Task: estimate the HSE06 result for PbSnBe2PAs3 [P1].
Answer: density 5.682 g/cm³, mean distance to the nearest neighbour 2.313 Å, lattice constant a 5.582 Å, lattice constant b 5.584 Å, lattice constant c 6.861 Å and mean distance from Sn to its 4 nearest neighbours 2.591 Å

Task: estimate the r²SCAN result for InLaMgSiO6 [I-4].
Answer: density 6.331 g/cm³, mean distance to the nearest neighbour 1.925 Å, lattice constant a 5.301 Å, lattice constant c 7.508 Å, mean distance from La to its 12 nearest neighbours 2.679 Å and mean distance from In to its 12 nearest neighbours 2.661 Å

Q: What does HSE06 give for Cd2Ba4As3P [Cm]?
A: The density is 5.305 g/cm³, the mean distance to the nearest neighbour is 2.961 Å, the lattice constant a is 15.14 Å, the lattice constant b is 6.681 Å, the lattice constant c is 7.199 Å and the β of the conventional cell is 117.7 °.

Q: What does r²SCAN give for Sn3Ge2C3 [R3m]?
A: The density is 6.302 g/cm³, the mean distance to the nearest neighbour is 2.165 Å, the lattice constant a is 7.334 Å, the lattice constant c is 9.118 Å, the mean distance from Ge to its 4 nearest neighbours is 2.285 Å and the mean distance from C to its 4 nearest neighbours is 2.209 Å.

Task: estimate the PBEsol result for Sn3Ge3S4Te2 [Cm].
Answer: density 5.585 g/cm³, mean distance to the nearest neighbour 2.648 Å, lattice constant a 17.69 Å, lattice constant b 4.025 Å, lattice constant c 8.129 Å and β of the conventional cell 100.4 °

Task: estimate the PBEsol result for Rh4Al9In3 [P1].
Answer: density 6.157 g/cm³, mean distance to the nearest neighbour 2.551 Å, lattice constant a 4.787 Å, lattice constant b 7.081 Å, lattice constant c 7.951 Å and mean distance from In to its 12 nearest neighbours 2.926 Å

Task: estimate the r²SCAN result for GaZn2Y9 [Cmmm].
Answer: density 4.882 g/cm³, mean distance to the nearest neighbour 3.189 Å, lattice constant a 5.044 Å, lattice constant b 15.16 Å, lattice constant c 8.904 Å and mean distance from Zn to its 8 nearest neighbours 3.082 Å

Task: estimate the PBEsol result for Ni5PdFe2 [I4/mmm].
Answer: density 9.443 g/cm³, mean distance to the nearest neighbour 2.512 Å, lattice constant a 5.042 Å, lattice constant c 7.079 Å, mean distance from Ni to its 12 nearest neighbours 2.515 Å and mean distance from Pd to its 12 nearest neighbours 2.515 Å

Q: What does r²SCAN give for SnCd2Cu4SiS2Se6 [Cm]?
A: The density is 5.341 g/cm³, the mean distance to the nearest neighbour is 2.346 Å, the lattice constant a is 11.04 Å, the lattice constant b is 8.109 Å, the lattice constant c is 8.085 Å and the β of the conventional cell is 90.46 °.

Q: What does r²SCAN give for PtIrBaS2O4 [C2]?
A: The density is 6.779 g/cm³, the mean distance to the nearest neighbour is 2.124 Å, the lattice constant a is 5.643 Å, the lattice constant b is 9.563 Å, the lattice constant c is 5.972 Å and the β of the conventional cell is 97.05 °.

Task: estimate the PBEsol result for MnFeIr4Ga8 [C2/m].
Answer: density 11.57 g/cm³, mean distance to the nearest neighbour 2.512 Å, lattice constant a 13.64 Å, lattice constant b 4.214 Å, lattice constant c 7.300 Å and β of the conventional cell 100.5 °

Task: estimate the r²SCAN result for Hf4Zr2AlAs2 [Amm2].
Answer: density 10.01 g/cm³, mean distance to the nearest neighbour 2.778 Å, lattice constant a 3.849 Å, lattice constant b 12.65 Å, lattice constant c 7.317 Å and mean distance from Zr to its 11 nearest neighbours 3.030 Å